MACE-MPA-0+D3(BJ) (machine-learned potential) predicts that Na₃VTe₄ (R3m) has a softest optical mode frequency at q = 0 (negative if unstable) of 46.66 cm^-1. HSE06 predicts that TaRhCu₄ (F-43m) has a softest optical mode frequency at q = 0 (negative if unstable) of 87.58 cm^-1. r2SCAN+D3(BJ) predicts that C₇H₅F₂NO (P2₁) has a softest optical mode frequency at q = 0 (negative if unstable) of 50.09 cm^-1. PET-MAD-S 1.6+D3(BJ) (machine-learned potential) predicts that Na2MgTiS4 (I-42m) has a softest optical mode frequency at q = 0 (negative if unstable) of 89.26 cm^-1. GGA-PBEsol predicts that FeAlGe (P4₂/mmc) has a softest optical mode frequency at q = 0 (negative if unstable) of 113.8 cm^-1. PET-OMat-S (machine-learned potential) predicts that NbAg4 (R-3m) has a softest optical mode frequency at q = 0 (negative if unstable) of 40.74 cm^-1. PET-OMat-S (machine-learned potential) predicts that Fe5Al6 (Immm) has a softest optical mode frequency at q = 0 (negative if unstable) of 123.8 cm^-1. SevenNet-l3i5+D3(BJ) (machine-learned potential) gives LiSb₃O₄Br₂ (Amm2) a softest optical mode frequency at q = 0 (negative if unstable) of 59.88 cm^-1. LDA predicts that UAl2 (Fd-3m) (remark: doubtful) has a softest optical mode frequency at q = 0 (negative if unstable) of 27.81 cm^-1. GGA-PBEsol predicts that MnPtCoAl (F-43m) has a softest optical mode frequency at q = 0 (negative if unstable) of 184.1 cm^-1. PET-MAD-S 1.6 (machine-learned potential) gives TaNb7 (I4/mmm) a softest optical mode frequency at q = 0 (negative if unstable) of 85.81 cm^-1. MACE-MPA-0 (machine-learned potential) predicts that ScTa₂Ga₄ (I4/mmm) has a softest optical mode frequency at q = 0 (negative if unstable) of 48.93 cm^-1.